DFT results

According to PBEsol + transition-state theory with r2SCAN vibrations, orthorhombic LuSi (lutetium monosilicide) (space group Cmcm) (0.2 at.% Lu-rich) (remark: the same calculation in r2SCAN missed its lab check on diffusion in compounds; a lower path may exist) has a Arrhenius activation energy at 300 °C of the net-transport (not tracer) diffusivity of Lu (along b) of 3.96 eV, a log10 of the net-transport (not tracer) diffusivity of Lu in cm²/s at 100 °C (along b) of -55.8, a log10 of the net-transport (not tracer) diffusivity of Lu in cm²/s at 300 °C (along b) of -37.1 and a log10 of the net-transport (not tracer) diffusivity of Lu in cm²/s at 400 °C (along b) of -31.9.
According to rev-vdW-DF2, the WSe2(1L)/In2S3(1L) stack (polar In2S3, α-In2Se3 prototype) (2×2 top layer, 30° interlayer rotation, √3×√3 polar bottom layer strained to fit, its intrinsic dipole pointing away from WSe2 above its sixfold side) (remark: not checked against measurements; rough, as the gap is nearly or fully closed) has a valence band edge of WSe2 relative to the vacuum below the polar layer of -4.359 eV, a conduction band offset (WSe2's edge minus the polar layer's) of 1.633 eV and a conduction band edge of WSe2 relative to the vacuum below the polar layer of -2.731 eV.
At the PBEsol on r2SCAN geometries level, the ruthenium interstitial in tetragonal MoSi2 (moly disilicide) (space group I4/mmm) (remark: not checked against measurements; may not be converged with the cell's size) shows a solution energy (against bulk Ru) of 5.45 eV.
At the HSE06 (relaxed in HSE06) level, a-InGaZnO (In:Ga:Zn = 1:2:1) with one O atom replaced by F (O site, originally CN = 3 with r(O–Ga) = 1.82, 1.85, 2.09 Å) (remark: a learned potential made the glass; not checked against measurements; one site in one model) shows a reaction energy of filling the O vacancy (negative if favourable) (from ½F2, charge 0 when empty and +1 when filled, Fermi level at the conduction band minimum) of -3.78 eV and a reaction energy of filling the O vacancy (negative if favourable) (from ½F2, charge +2 when empty and +1 when filled, Fermi level at the conduction band minimum) of -5.00 eV.
According to RPBE ΔSCF on r2SCAN+rVV10 geometries, an F atom (bonded to C; one of 6 alike) of intact adsorbed hexafluoroacetylacetone (enol) on uncovered (111) face of iridium (θ = 0.98 nm⁻²) (remark: not checked against measurements) has a core-level F 1s binding-energy shift (relative to F bonded to C in gaseous Hhfac, 1.35 Å from its heavy neighbour, after adding the adsorbate-free surface's work function) of -1.96 eV.
According to RPBE//r2SCAN+rVV10, the reaction Zr* + 4 F* + 4 HI(g) → Zr vacancy + ZrI4(g) + 4 HF(g) at a top Zr atom (originally bonded to already come out onto the surface, 6.4 Å from its site, and has 6 F) on fluorinated (-111) facet of m-ZrO2 carrying 18.0 F per square nanometre (rebuilt surface structure, A_cell = 1.33 nm²) (remark: r2SCAN+rVV10 missed its lab check on which materials etch; the surface has many rebuilt forms, and lower ones may exist; the surface is metastable, as it has a lower form) has an overall reaction energy per atom removed of 2.30 eV.
According to RPBE//rev-vdW-DF2, HCN(ads) → CH(ads) + N(ads) on Si-terminated IrSi(011) (axes b < a < c) (remark: not checked against measurements) has a reaction energy (each species adsorbed separately) of 1.65 eV.
At the LAK + Boltzmann transport with a constant relaxation time level, tetragonal Ba3Rh4Ge16 (space group I4/mmm) (r2SCAN-optimized geometry) (remark: the same calculation in r2SCAN missed its lab check on Hall coefficients for a constant mean free path) shows an ordinary weak-field Hall coefficient at 295 K (negative if electron-like) (field along a) of 2.37 ×10⁻¹⁰ m³/C, an ordinary weak-field Hall coefficient at 295 K (negative if electron-like) (field along c) of 2.35 ×10⁻¹⁰ m³/C and an ordinary weak-field Hall coefficient at 295 K (negative if electron-like) (averaged over directions) of 2.36 ×10⁻¹⁰ m³/C.
At the r2SCAN+rVV10 level, a free-standing (100) film of 6 cation layers cut from brookite (Pbca) TiO2 (indexed on a 9.2 × 5.4 × 5.1 Å cell, with 1 × (O added as a peroxide) on each face per 28 Å² cell) (remark: the same calculation in HSE06 missed its lab check; the k-mesh can miss a band edge) shows an ionisation energy (from the bulk band edge, mean of both faces) of 8.10 eV.
According to PBEsol on HSE06 geometries, the carbon interstitial in diamond cubic elemental silicon (space group Fd-3m) (charge -1, spin 1/2, about Cs symmetry, nucleus: Si with 1 C at 1.80 Å and 3 Si at 2.33 to 2.44 Å, 3.02 Å from the atom with the most spin) (remark: the isotropic part lacks core polarization) has an isotropic ²⁹Si hyperfine coupling a of -63.5 MHz and an axial ²⁹Si hyperfine coupling b (A∥ = a + 2b) of -0.90 MHz.
At the PBEsol on HSE06 geometries level, a defect pair of nitrogen substituting for oxygen and nitrogen substituting for oxygen in monoclinic hafnium(IV) oxide (charge +1, spin 1/2, on the O site with 3 Hf at a mean 2.08 Å and the O site with 3 Hf at a mean 2.08 Å, about C1 symmetry, nucleus: Hf with 5 O at 2.09 to 2.17 Å and 2 N at 2.10 to 2.19 Å, 2.1 Å from the atom with the most spin) shows a net spin on the atom (in its Voronoi cell) of 0.005 electrons.
At the r2SCAN + T-matrix and Boltzmann transport level, hydrogen substituting for carbon in 3C-carborundum (space group F-43m) (defect charge +1, off-center H resembling an interstitial next to a vacancy, scattering by free carriers excluded, 1e20 defects per cm³) (remark: this method missed its lab check on dopants that give free carriers; the defect's scattering is probably a little low; may not be converged in the phonon mesh) shows a lattice thermal conductivity at 200 K of 246 W/(m K), a lattice thermal conductivity at 400 K of 152 W/(m K) and a lattice thermal conductivity at 600 K of 112 W/(m K).
According to GGA-PBEsol, tetragonal (P42/nmc) HfO2 with La on 12.5% of the cation sites and compensating vacancies on 3.12% of the O sites, with the dopants clustered on neighbouring sites (no applied stress or strain, modeled with a Hf28La4O62 cell) (remark: not checked against measurements; the tetragonal cell is distorted, and is tetragonal only on average) has a mean optical permittivity of 5.06.
At the r2SCAN meta-GGA level, MgO (space group Fm-3m) (in shear on (001) along [110], other stresses relaxed) shows a shear modulus (at small strain) of 159 GPa.
At the r2SCAN+rVV10 level, the band of the Si-O stretch of OH bonded to Si (mixed with the bend of OH bonded to Si; motion of the slab's own bonds; the lower in wavenumber of 2 such; 7 modes per cell) on hydroxylated α-cristobalite SiO2(101) (single silanols, 4.9 OH/nm²) (cell area 1.6 nm²) (remark: not checked against measurements) shows an infrared intensity (per cell, field normal to the surface) of 21 km/mol.
At the GGA-PBEsol level, boron-doped wurtzite GaN (2.08% of cation sites) (zero external stress, single Ga47BN48 SQS cell, concerted ferroelectric switching via layered hexagonal geometry) (remark: the same calculation in r2SCAN+rVV10 missed its lab check; real films switch at far lower fields) shows an intrinsic coercive field from the path's steepest slope (forward) of 36.3 MV/cm and an intrinsic coercive field from the path's steepest slope (backward) of 36.2 MV/cm.
At the rev-vdW-DF2 level, an ordered monolayer of the carboxylic acid C9H18O2 (R-COOH → RCOO* + ½ H2, R = octyl) on clean Co(0001) single-crystal surface (surface density 4.76 molecules per nm², 1 in each cell) (remark: this kind of calculation missed its lab check; such changes were mostly too negative) shows a change in work function on coating of -1.68 eV.
At the r2SCAN+rVV10//rev-vdW-DF2 level, the reaction Ru(tmm)(CO)3* → Ru(tmm)(CO)2* + CO* on Ru(10-15) (tmm: trimethylenemethane) (remark: this method puts whole depositions too far uphill) shows a reaction energy (each species adsorbed separately) of -1.14 eV.
According to B2GP-PLYP-D3(BJ)//ωB97X-D3(BJ), the gas-phase dissociative electron attachment e⁻ + MgMe(NH2) → Mg(NH2)⁻ + CH3 (remark: not checked against measurements) has a thermochemical threshold energy at 0 K of 1.70 eV.
At the optB88-vdW//r2SCAN+rVV10 level, the reaction [C6H13S]* + HfCl4 → Cl* + [C6H13S]HfCl3 at a full inhibitor layer of hexanethiol (bound by HexSH → C6H13S* + ½ H2; 6.1 per nm²), less one molecule per cell, on bare Cu(111) (1.48 nm² cell) (remark: not checked against measurements) shows a reaction energy (from the separated reactants to the separated products) of 1.39 eV.
At the r2SCAN+rVV10 level, SiH3 adsorbate on a bare germanium (100) substrate, p(2×2) buckled-dimer surface (adsorbed without dissociation, 0.78/nm²) (remark: this method missed its lab check) shows an adsorption energy (negative if bound) of -2.39 eV.
According to r2SCAN meta-GGA, ruthenium substituting for aluminum in α-aluminum(III) oxide (lowest formation energy configuration for each q) (remark: the supercell may bias an open shell's anisotropy; not checked against measurements) has a slope of the formation energy with tensile biaxial strain in the (001) plane (charge +1, Fermi level at the valence band top) of -75 meV/%, a slope of the formation energy with tensile strain under uniaxial stress along [100] (charge +1, Fermi level at the valence band top, minimum over orientations) of -38 meV/% and a slope of the formation energy with tensile strain under uniaxial stress along [100] (charge +1, Fermi level at the valence band top, maximum over orientations) of -13 meV/%.
At the ωB97X-D3(BJ) level, gaseous RuO2Br⁻ (singlet, anion of: bromodioxoruthenium) shows a harmonic wavenumber (mode 1 of 6 in ascending order) of 138 cm-1, a harmonic wavenumber (mode 2 of 6 in ascending order) of 204 cm-1, a harmonic wavenumber (mode 3 of 6 in ascending order) of 225 cm-1, a harmonic wavenumber (mode 4 of 6 in ascending order) of 322 cm-1, a harmonic wavenumber (mode 5 of 6 in ascending order) of 958 cm-1 and a harmonic wavenumber (mode 6 of 6 in ascending order) of 1030 cm-1.
At the r2SCAN+rVV10 level, the reaction N-H* + Hf(NMe2)4 → N-Hf(NMe2)3* + HNMe2 (Hf(NMe2)4 = tetrakis(dimethylamido)hafnium) at a full inhibitor layer of butanoic acid (bound by nPrCOOH + NH2* → C4H7O2* + NH3; 4.3 per nm²), less one molecule per cell, on amorphous Si3N4 with 4.3 NH2 and 4.3 NH per nm² (1.16 nm² cell) (remark: not checked against measurements; an unconfirmed saddle; its edge-sharing tetrahedra may be unusually reactive; one patch of a glass that a learned potential made; the slab has a lower form) shows a transition-state energy (relative to the separated reactants) of 1.13 eV, an activation barrier (from the adsorbed state) of 1.91 eV and a shift of the transition-state energy by the inhibitor (inhibited less uninhibited surface, each at its best site) of 2.04 eV.
At the PBE0-D3(BJ) level, the gas-phase reaction [Li(NH2)]2 → 2 Li(NH2) (remark: not checked against measurements) shows a dissociation enthalpy at 298 K of 259.1 kJ/mol and a reaction entropy at 298 K and 1 bar of 160 J/(mol K).
At the rev-vdW-DF2 level, iodine ad-atom on a free-standing single sheet of hexagonal BN (remark: such values missed their lab check) shows a transition level above valence band (+1/0) of -0.88 eV, a transition level relative to the vacuum level (+1/0) of -6.86 eV, a transition level above valence band (0/-1) of 2.07 eV and a transition level relative to the vacuum level (0/-1) of -3.90 eV.
At the HSE06 hybrid DFT level, B on Ga's site next to a vacancy of Ga in wurtzite GaN (space group P63mc) (net spin 1 μB at charge +2 and 0 μB at charge +1, in a metastable form at charge +1) (remark: the same atoms are lower as another defect; the spin is unsure; may be a broken-symmetry spin state; such values missed their lab check) shows a relaxation energy (charge +2, from the geometry of charge +1) of 0.65 eV, a Huang Rhys factor (charge +2, from the geometry of charge +1) of 17, an effective phonon energy (charge +2, along the +2/+1 configuration coordinate) of 33 meV, a relaxation energy (charge +1, from the geometry of charge +2) of 0.62 eV, a Huang Rhys factor (charge +1, from the geometry of charge +2) of 16 and an effective phonon energy (charge +1, along the +2/+1 configuration coordinate) of 33 meV.
At the scalar-relativistic LDA level, the Br–In pair (neutral atoms, isolated) (head-on approach along the lowest potential curve found, at the stated c.m. energy) (remark: not checked against measurements) shows a distance of closest approach (at 1 eV) of 1.841 Å, a distance of closest approach (at 3 eV) of 1.776 Å, a distance of closest approach (at 10 eV) of 1.629 Å, a distance of closest approach (at 30 eV) of 1.418 Å, a distance of closest approach (at 100 eV) of 1.145 Å and a distance of closest approach (at 300 eV) of 0.909 Å.
According to rev-vdW-DF2//r2SCAN+rVV10, the reaction Ru(EtCp)2 → C14H17Ru* + H* (by C-H scission; Ru(EtCp)2 = bis(ethylcyclopentadienyl)ruthenium) on clean (110) facet of Mo (1.12 nm² supercell) (remark: not checked against measurements) has a reaction energy (from the separated reactants to the adsorbed products, with the surface annealed) of -3.87 eV.
At the r2SCAN on r2SCAN+rVV10 geometries level, one Kr atom in porous OSG (SiCOH) with CH3/Si = 2/3 (Si27C18O45H54 cell) (at the bottleneck of one simulation cell, centered 2.49 Å from the nearest atom of the unperturbed glass, shortest guest–host contact Kr···H 2.95 Å) (remark: not checked against measurements; the glass is a bond-switching model) shows a barrier to permeation (highest point of the easiest path through the glass, relative to the free gas) of 0.05 eV and a barrier to diffusion (highest point of the easiest path through the glass, relative to the lowest site) of 0.10 eV.
According to r2SCAN + spin-orbit coupling, trigonal Pt2In3 (space group P-3m1) (r2SCAN-optimized geometry) has a ballistic conductance per area (across the (0001) plane) of 0.283 ×10¹⁵ S/m², a ballistic conductance per area (across the (10-10) plane) of 0.431 ×10¹⁵ S/m², a ballistic conductance per area (across the (11-20) plane) of 0.426 ×10¹⁵ S/m² and a ballistic conductance per area (across the (10-11) plane) of 0.395 ×10¹⁵ S/m².
According to RPBE on r2SCAN geometries, nickel substituting for titanium in orthorhombic TiSi2 (titanium disilicide) (space group Fddd) (Δμ_i ≤ 0 and vacancy E_f ≥ 0 as the only bounds on the rich limits, no limits from other compounds) (remark: not checked against measurements) has a solution energy (Ti-rich, Ni from bulk Ni) of 1.97 eV and a solution energy (Si-rich, Ni from bulk Ni) of 0.42 eV.